DFT results

r²SCAN with HSE06 band edges gives a F-on-S substitution (F(S)) in YIn3S6 [P2_1/m] (2e (0.96, 0.25, 0.1), under optimal growth conditions for forming this defect) (remark: further charges may be stable) a formation energy with Fermi level at valence band top (charge +1) of -1.04 eV and a formation energy with Fermi level at valence band top (charge 0) of 0.92 eV.

r²SCAN+rVV10 with HSE06 band edges predicts that a Nd-on-Sr substitution (Nd(Sr)) in Sr3AlAs3 [Cmce] (at (0.18, 0.19, 0.87), Wyckoff 16g, synthesis conditions most conducive to this defect) (remark: further charges may be stable) has a formation energy with Fermi level in mid gap of 0.47 eV.

HSE06 gives Ni2InSbO6(11-20) surface [R3] (outermost layer O, subsurface O and O, from the bulk band edges) an electron affinity of 5.48 eV.

r²SCAN with HSE06 band edges predicts that a Mg-on-Na substitution (Mg(Na)) in NaErO2 [C2/c] (4e (0, 0.82, 0.25), under optimal growth conditions for forming this defect) (remark: further charges may be stable) has a formation energy with Fermi level at valence band top (charge +1) of -3.21 eV, a formation energy with Fermi level at valence band top (charge 0) of 2.14 eV and a formation energy with Fermi level at valence band top (charge -1) of 8.85 eV.

r²SCAN+rVV10 on a learned potential's paths predicts that Zn migration by the interstitial mechanism in CdZnSe2 [R3m] (charge: 2, path: the easiest) has a migration barrier of 0.71 eV.

r2SCAN gives WCoP(210) surface [Pnma] (outermost layer P, subsurface W) a tensile surface stress averaged over directions of 3.8 N/m.

r2SCAN predicts that clinopyroxene CaZnGe2O6(110) surface [C2/c] (outermost layer GeO2, subsurface O, from the bulk band edges) has an electron affinity of 4.78 eV.

HSE06 predicts that Co2Sn3Te3(11-20) surface [R-3] (outermost layer 2 Sn, subsurface 2 Te, from the bulk band edges) has an electron affinity of 3.85 eV.

r²SCAN+rVV10 gives a dilute Al solute in laitakarite (Bi4Se3) [R-3m] (remark: it replaces Bi; with a chemical potential of 0.0 eV for the replaced atom) a heat of solution from its element of -0.55 eV.

RPA+ on HSE06's orbitals predicts that Ge migration by the interstitial mechanism in InGaAs2 (ordered zinc-blende, charge +2) (remark: The program warned of gap_may_close) has a migration barrier (within the (0 0 1) plane) of 1.01 eV.

DD-RSH-CAM gives a C-on-O substitution (C(O)) in K6Si2O7 [P2_1/c] (2a site at (0, 0, 0)) a transition level above valence band (-1/-2) of 7.12 eV and a transition level below conduction band (-1/-2) of 0.82 eV.

HSE06 gives a missing O atom (V(O)) in PtIn6Ge2O9 [Fm-3m] (site 4b, x/a = 0.5, y/b = 0.5, z/c = 0.5) (remark: further charges may be stable) a transition level above valence band (+2/+1) of 1.66 eV, a transition level below conduction band (+2/+1) of 0.88 eV, a transition level above valence band (+1/0) of 1.99 eV and a transition level below conduction band (+1/0) of 0.55 eV.